DFT results

BaCaZn4 (Immm) by r²SCAN => first-neighbor distance r(Zn–Zn) 2.58 angstrom, dNN(Ca–Zn) 3.29 angstrom, dNN(Ba–Zn) 3.32 angstrom
Y2FeRh2Ir2B4 (Fmmm) by r²SCAN => mean ε2 over 800–2500 nm (interband only, no Drude term) 26
BaNiAuGa2 (P4/nmm) by r²SCAN => CIE L* 81, a* 1, b* 7, colour coordinate C* (CIELAB) 7
Ni2Te3Se (C2/m) by r2SCAN+rVV10 => Bader volume averaged over Ni sites 12.0 Å3, Bader volume averaged over Te sites 27.0 Å3, Bader volume averaged over Se sites 24.0 Å3
CaLa2CoSn (P4/mmm) by r²SCAN => mean net atomic charge of Ca from Bader analysis 1.29 e, mean net atomic charge of La from Bader analysis 1.04 e, mean net atomic charge of Co from Bader analysis -1.38 e, mean net atomic charge of Sn from Bader analysis -1.99 e
La2Pd4Sn3Si (P-4m2) by r²SCAN => formation enthalpy -0.84 eV/atom
SrMnSn (P4/nmm) by r²SCAN => me* 0.35 m₀
C11H14Cl3NO3 (P2_1) by r2SCAN+rVV10 => convex hull distance ΔE_hull 234 meV/atom, cohesive energy (E_coh) 4.54 eV/atom, density ρ 1.49 g/cm^3
AuHf4N3 (P6_3/mmc) by r²SCAN => ε1 at 633 nm -9.5, imaginary permittivity ε″ at 633 nm 15
RbMgRhCl6 (P312) by r2SCAN+rVV10 => V/N 27.5 A^3/atom
Rb2PbSeS (P21/m) by r2SCAN+rVV10 => V/N 38.5 A^3/atom
NaVO(AsO4) (P2_1/c) by r2SCAN+U => electron DOS effective mass 10 m₀, effective density of states at the conduction band edge at 300 K 8.2e+20 cm^-3, energy distance to the next-lowest conduction band with the same spin orientation 0.02 eV, hole mass 9.2 m₀, hole density-of-states effective mass 10 m₀, VB effective density of states at 300 K 8.4e+20 cm^-3
TbIr2Si2 (P4/nmm) by r²SCAN => bulk modulus K 195 GPa
ThRh4B4 (P42/nmc) by r²SCAN => ε1 at 633 nm 3.7, imaginary permittivity ε″ at 633 nm 17
Y3Mg7 (C2/m) by r²SCAN => CIE L* 81, a* 2, b* 0.00, colour coordinate C* (CIELAB) 2
Sr2CaBi2 (P-3m1) by r2SCAN+rVV10 => convex hull distance ΔE_hull 64 meV/atom, cohesive energy (E_coh) 3.28 eV/atom, density ρ 5.51 g/cm^3, E_form (SOC) -1.018 eV/atom
Ac2C2I (C2/c) by r2SCAN+rVV10 => actinium 6d density of states at the Fermi energy per eV per actinium atom 0.42, actinium 5f density of states at the Fermi energy per eV per actinium atom 0.10, carbon 2p density of states at the Fermi energy per eV per carbon atom 0.29, iodine 5p density of states at the Fermi energy per eV per iodine atom 0.018
LiScSe2 (R-3m) by r²SCAN => dNN(Sc–Se) 2.71 angstrom, dNN(Li–Se) 2.78 angstrom
Zr2Ir3Si (R-3m) by r²SCAN => V/N 16.2 A^3/atom
BaPd2AuP (P4/nmm) by r²SCAN => P 3p electron count per atom (filled states) 4.0, P 3p-band center vs. EF (occupied states) -3.87 eV
Cs7Ca4(N3)15 (P-1) by r²SCAN => mean net atomic charge of Cs from Bader analysis 0.90 e, mean net atomic charge of Ca from Bader analysis 1.64 e, mean net atomic charge of N from Bader analysis -0.29 e
In7GaO12 (C2/c) by r2SCAN+SOC => valence-band spin splitting 0.00 meV, valence-band spin-splitting constant 0.00 eV Å, conduction band spin-splitting energy 0.00 meV, SOC-induced spin-splitting parameter α (conduction band) 0.00 eV Å
Ba3BiO6 (R-3) by r²SCAN => magnetic moment 0.10 Bohr magnetons per atom
Eu(SO4)Cl (P2_1/c) by r²SCAN => formation enthalpy -2.15 eV/atom
Ca3Pd2 (R-3) by r²SCAN => interband contribution to ε2 at 3 eV 5.6, interband contribution to ε2 at 5 eV 3.6
SrCa5Zn4 (P4/mmm) by r²SCAN => Zn 3d electron count per atom (filled states) 10, Zn 3d-band center vs. EF (occupied states) -7.15 eV
Rb4ZnF6 (R-3c) by r²SCAN => electron DOS effective mass 0.51 m₀, effective density of states at the conduction band edge at 300 K 9.1e+18 cm^-3, gap to the next-higher conduction band 1.63 eV, hole mass 46 m₀, hole density-of-states effective mass 30 m₀, VB effective density of states at 300 K 4.2e+21 cm^-3
Na3BiHg2O6 (C2/m) by r²SCAN => m*h,b 1.4 m₀, hole effective mass at 8° from the normal to the bc plane 7.0 m₀, hole effective mass at 8° from the c axis 12 m₀
BaRh4As12 (Im-3) by r²SCAN => barium 5d density of states at the Fermi energy per eV per barium atom 0.17, rhodium 4d density of states at the Fermi energy per eV per rhodium atom 0.71, arsenic 4s density of states at the Fermi energy per eV per arsenic atom 0.10, arsenic 4p density of states at the Fermi energy per eV per arsenic atom 0.25
VNiRhPt (I-4m2) by r²SCAN => elastic shear modulus 124 GPa, E 318 GPa, Poisson coefficient 0.28, density ρ 12.9 g/cm^3, bulk modulus under hydrostatic loading 247 GPa, universal anisotropy factor AU 0.62
EuPuF6 (R-3m) by r2SCAN+U => europium 5d density of states at the Fermi energy per eV per europium atom 0.007, europium 4f density of states at the Fermi energy per eV per europium atom 3.99, plutonium 6d density of states at the Fermi energy per eV per plutonium atom 0.003, plutonium 5f density of states at the Fermi energy per eV per plutonium atom 3.83, fluorine 2p density of states at the Fermi energy per eV per fluorine atom 0.040
C6H4Cu2N4S2 (P2_1/c) by r2SCAN+rVV10 shifted to the HSE06 gap => n(0) 2.05, optical permittivity ε_opt 4.19, refractive index n (λ = 589 nm) 2.30, double refraction at long wavelengths 0.510, 589 nm birefringence 0.388, direct optical absorption onset E_onset at 1 μm⁻¹ 2.12 eV